According to ωB97X-D3(BJ), gaseous HN3⁺ (doublet, cation of: hydrazoic acid) has a shortest N–N bond of 1.111 Å, a d_max(N–N bond) of 1.279 Å and a nitrogen–hydrogen bond length of 1.041 Å.